Simulation summary

vdW-DF2 predicts that MnN2Se2 (P-3m1) (+1.5% biaxial strain parallel to (0001)) has an electronic DOS in a window of about ±0.2 eV centered on the Fermi energy of 0.237 states/eV per atom, a spin polarization P close to the Fermi level of -52.62 % and a highest spin magnetic moment among all atomic sites of 2.887 μB.
optB88-vdW gives NbMn2Te6 (C2/m) (+1.6% biaxial strain parallel to (010)) an electronic DOS in a window of about ±0.2 eV centered on the Fermi energy of 0.534 states/eV per atom, a spin polarization P close to the Fermi level of -36.94 % and a highest spin magnetic moment among all atomic sites of 2.647 μB.
DFT-PBEsol predicts that Fe6In2N (P4/mmm) (remark: doubtful) has an electronic DOS in a window of about ±0.2 eV centered on the Fermi energy of 0.801 states/eV per atom and a spin polarization P close to the Fermi level of -51.48 %.
optB88-vdW predicts that GeSi6C (Amm2) (under uniaxial strain of +1.5% in the [001] direction, other dimensions fixed) has an electronic DOS in a window of about ±0.2 eV centered on the Fermi energy of 0.071 states/eV per atom.
DFT-HSE06 gives Pd3Ag2Cu2 (C2/m) an electronic DOS in a window of about ±0.2 eV centered on the Fermi energy of 0.186 states/eV per atom.
WC predicts that Ti2NiAl3 (R-3m) (lattice fixed to that of Hf2NiAl3) has an electronic DOS in a window of about ±0.2 eV centered on the Fermi energy of 0.997 states/eV per atom, a spin polarization P close to the Fermi level of -7.06 % and a highest spin magnetic moment among all atomic sites of 0.546 μB.
DFT-HSE06 predicts that Ni8Mg (I4/mmm) (lattice fixed to that of Ni8Al) has an electronic DOS in a window of about ±0.2 eV centered on the Fermi energy of 0.226 states/eV per atom, a spin polarization P close to the Fermi level of -6.53 % and a highest spin magnetic moment among all atomic sites of 0.792 μB.
DFT (LDA) predicts that TiPt2SSe5 (P3m1) has an electronic DOS in a window of about ±0.2 eV centered on the Fermi energy of 0.214 states/eV per atom.
AM05 predicts that NbV4Ir (F-43m) has an electronic DOS in a window of about ±0.2 eV centered on the Fermi energy of 1.300 states/eV per atom.
PBEsol+SOC predicts that La2TeS (R-3m) has an electronic DOS in a window of about ±0.2 eV centered on the Fermi energy of 0.391 states/eV per atom.
DFT-r2SCAN gives Ti3Co2Au3 (P-62m) (under +1.12% shear between [11-20] and [0001]) an electronic DOS in a window of about ±0.2 eV centered on the Fermi energy of 0.693 states/eV per atom, a strain energy of 0.348 meV atom⁻¹ and a shear stress σs of 0.679 GPa.
r²SCAN-L predicts that Mo6AlSi (P4/mmm) has an electronic DOS in a window of about ±0.2 eV centered on the Fermi energy of 0.822 states/eV per atom.
WC predicts that PbCuPt2O6 (Cmmm) has an electronic DOS in a window of about ±0.2 eV centered on the Fermi energy of 0.632 states/eV per atom and a highest spin magnetic moment among all atomic sites of 0.000 μB.
DFT (LDA) predicts that TiIn2AlO6 (R3) has an electronic DOS in a window of about ±0.2 eV centered on the Fermi energy of 0.507 states/eV per atom, a spin polarization P close to the Fermi level of 88.22 % and a highest spin magnetic moment among all atomic sites of 0.567 μB.
DFT (LDA) gives Mg2Pb (Fm-3m) (remark: doubtful) an electronic DOS in a window of about ±0.2 eV centered on the Fermi energy of 0.105 states/eV per atom.
MS2 gives NbIr (P4/mmm) an electronic DOS in a window of about ±0.2 eV centered on the Fermi energy of 0.806 states/eV per atom and a mean magnitude of the group velocity on the Fermi surface of 6.173 10⁵ m/s.